{"formula": "orthorhombic SnZn5Sc6", "sg": "Cmmm", "case": "(010) facet, 7.1 Å film", "xc": "DFT (PBEsol)", "surface energy [J/m2]": 1.48}
{"formula": "monoclinic WV9", "sg": "P21/m", "case": "(010) facet, 8.4 Å film", "xc": "r2SCAN+SOC", "remark": "doubtful: it includes the strain energy of another functional's geometry", "surface energy [J/m2]": 2.72}
{"formula": "orthorhombic Zn2AuLaSi", "sg": "Imm2", "case": "(010) facet, 12.7 Å film", "xc": "BEEF-vdW", "remark": "doubtful: it includes the strain energy of another functional's geometry", "surface energy [J/m2]": 1.07}
{"formula": "hexagonal Ru3V", "sg": "P63/mmc", "case": "(10-10) facet, 14.0 Å film", "xc": "mBEEF", "remark": "doubtful: it includes the strain energy of another functional's geometry", "surface energy [J/m2]": 2.40}
{"formula": "monoclinic Zr3Ba2O8", "sg": "C2/m", "case": "(110) facet, 11.5 Å film", "xc": "HSE06 hybrid DFT", "surface energy [J/m2]": 0.83}
{"formula": "pyrite-type FeTe2", "case": "(001) facet, 9.3 Å film", "xc": "r2SCAN+rVV10", "surface energy [J/m2]": 1.00}
{"formula": "VCo3Ga2", "sg": "P4/mmm", "case": "(110) surface, 3.8 Å film", "xc": "DFT (PBEsol)", "surface energy [J/m2]": 2.10}
{"formula": "trigonal Au2Pt7", "sg": "P-31m", "case": "(0001) facet, 13.7 Å film", "xc": "DFT (PBEsol)", "surface energy [J/m2]": 1.75}
{"formula": "tetragonal AlZn4Sc5", "sg": "P4/mmm", "case": "(110) facet, 9.3 Å film", "xc": "DFT (PBEsol)", "surface energy [J/m2]": 1.50}
{"formula": "rhombohedral Ge6SiC", "sg": "R3m", "case": "(11-20) facet, 9.5 Å film", "xc": "rev-vdW-DF2", "remark": "doubtful: it includes the strain energy of another functional's geometry", "surface energy [J/m2]": 0.81}
{"formula": "hexagonal Pd6Ca2Ge3", "sg": "P-62m", "case": "(10-10) facet, 18.9 Å film", "xc": "HSE06 hybrid DFT", "remark": "doubtful: it includes the strain energy of another functional's geometry", "surface energy [J/m2]": 1.00}
{"formula": "Mg2AgAlSe4", "sg": "I-42m", "case": "(100) surface, 5.9 Å film", "xc": "DFT (PBEsol)", "surface energy [J/m2]": 0.70}